Calculated properties

* cubic Sr$_2$MnSO$_6$ (space group Fm$\bar{3}$m): PET-OMat-S (machine-learned potential) (remark: not the ground state) G$_{Hill}$ 75.51 GPa, E$_{VRH}$ 192.3 GPa, Hill-averaged Poisson ratio 0.273, polycrystalline longitudinal sound velocity 6.854 km s⁻¹, transverse wave speed c$_T$ in a polycrystalline solid 3.828 km s⁻¹, Θ$_D$ (elastic) 561.4 K
* tetragonal YInGa$_2$N$_4$ (space group I$\bar{4}$): DFT (PBEsol) m$_e$* 0.20 mₑ
* rhombohedral Cd$_4$SnTe$_5$ (space group R3m): HSE06 hybrid DFT calculated direct gap E$_g$,dir 1.516 eV
* CaTlSeCl (space group R3m): r2SCAN+rVV10 average volume per atom 29.3 Å3/atom
* rhombohedral Ti$_2$FeB$_6$ (space group R$\bar{3}$m): DFT-LDA density of states within about 0.2 eV of the Fermi energy 0.722 states/eV per atom, maximum atom-resolved spin moment 0.000 Bohr magnetons, spin polarization ratio near the Fermi energy 14.06 %
* tetragonal YPtAuAg (space group I$\bar{4}$m2): PET-OMat-S (machine-learned potential) G$_{Hill}$ 33.44 GPa, E$_{VRH}$ 91.54 GPa, single-crystal elastic constant C11 139.6 GPa, single-crystal elastic constant C12 91.59 GPa, single-crystal elastic constant C13 104.9 GPa, single-crystal elastic constant C33 183.0 GPa
* Ag2TlBiCl6 (space group R3): r2SCAN meta-GGA lowest zone-centre optic mode frequency (negative when imaginary) 34.13 cm^-1, mean high-frequency relative permittivity 3.967, direction-averaged n(0) 1.992, extraordinary minus ordinary refractive index -0.031
* monoclinic Hg$_3$ZnSeTe$_3$ (space group Cm): r2SCAN meta-GGA highest Gamma-point phonon wavenumber of the calculated cell 184.6 cm^-1
* rhombohedral Ga$_3$AlN$_3$Sb (space group R3m): PET-OMat-S (machine-learned potential) lowest zone-centre optic mode frequency (negative when imaginary) 96.11 cm^-1
* Sr4Ti3O10 (space group I4/mmm): DFT (PBEsol) (remark: without LO-TO splitting) top zone-centre optical mode 730 cm^-1
* cubic Ru$_3$Pt (space group Pm$\bar{3}$m), on the lattice of Fe3Pt: WC density of states within about 0.2 eV of the Fermi energy 0.921 states/eV per atom, Fermi-surface average of v$_F$ 6.555 10⁵ m/s
* trigonal HfZrSe$_2$Te$_2$ (space group P$\bar{3}$m1), +0.5% biaxial strain in the (0001) plane: r2SCAN+rVV10 density of states within about 0.2 eV of the Fermi energy 0.197 states/eV per atom
* tetragonal CaRh$_2$TlGe (space group I4mm), at 5 GPa: HSE12s average volume per atom 19.1 Å3/atom
* monoclinic Rb$_2$NaInBr$_4$ (space group P2/m): N12-SX calculated electronic band gap 3.71 eV
* tetragonal B$_2$AsN (space group P$\bar{4}$m2), +1.5% biaxial strain in the (001) plane, other dimensions held: MACE-MPA-0 (machine-learned potential) (remark: doubtful: it relaxed to a cell whose proportions differ from the given one's by over 8%; without LO-TO splitting) top zone-centre optical mode 760 cm^-1
* monoclinic CuAuAg$_4$ (space group C2/m): PET-MAD-S 1.6 (machine-learned potential) average volume per atom 16.5 Å3/atom
* CsK2Ag2H5 (space group C2/m), on the lattice of CsK2Na2H5: DFT (PBEsol) (remark: without LO-TO splitting) top zone-centre optical mode 1390 cm^-1
* orthorhombic HgGe$_2$Sn$_2$Te$_5$ (space group Imm2): DFT (PBEsol) density of states within about 0.2 eV of the Fermi energy 0.295 states/eV per atom
* CrVO4-type gallium orthophosphate, on the lattice of AlPO4: HSE06+BSE BSE refractive index at 589 nm 1.764; vs lab value: unstrained GaPO4 (cristobalite type): refractive index 1.56 (at 589 nm)
* Cu2ZnGeS3Te (space group Cm, no. 8): r2SCAN meta-GGA lowest zone-centre optic mode frequency (negative when imaginary) 72.10 cm^-1
* orthorhombic SiSSe (space group Ima2), +2% biaxial strain in the (010) plane, other dimensions held: r2SCAN+D3(BJ) (remark: without LO-TO splitting) top zone-centre optical mode 577 cm^-1
* rhombohedral Mg$_3$BeS$_4$ (space group R$\bar{3}$m): PET-MAD-S 1.6 (machine-learned potential) (remark: without LO-TO splitting) top zone-centre optical mode 490 cm^-1
* orthorhombic VMo (space group Cmmm), on the lattice of VAl: DFT (PBEsol) calculated electronic band gap 0.00 eV
* rhombohedral Mg$_2$CdZn$_2$Te$_5$ (space group R3m): HSE06 hybrid DFT density ρ 4.804 g/cc, avg. NN distance r$_{NN}$ 2.729 Å, lattice parameter along the a axis 4.487 Å, length of lattice vector c 55.31 Å, average distance from the Te site to its 4 nearest neighbors 2.755 Å
* tetragonal HfTaSi (space group P4/nmm): DFT-LDA average volume per atom 17.0 Å3/atom
* orthorhombic Au$_3$Ag (space group Cmmm): r2SCAN+SOC density of states within about 0.4 eV of the Fermi energy 0.291 states/eV per atom
* rhombohedral MgHg$_3$S$_2$Te$_2$ (space group R3m), -1% biaxial strain in the (0001) plane: HSE06 hybrid DFT average volume per atom 29.7 Å3/atom
* Ca2AuCuP2 (space group P-6m2): PBEsol+D3 density of states within about 0.2 eV of the Fermi energy 0.208 states/eV per atom
* TiGaAl (space group P4/nmm): r2SCAN meta-GGA bulk resistivity at room temperature 31.1 μΩ·cm
* monoclinic Mg$_2$SiGeN$_4$ (space group Pc): r2SCAN+D3(BJ) mean high-frequency relative permittivity 4.341, direction-averaged n(0) 2.083
* tetragonal Au$_4$Si (space group I$\bar{4}$2m): SOGGA (remark: doubtful: it includes the strain energy of another functional's geometry) enthalpy of formation -0.04 eV/atom
* kesterite-type CZGS: MACE-MPA-0+D3(BJ) (machine-learned potential) lowest zone-centre optic mode frequency (negative when imaginary) 76.93 cm^-1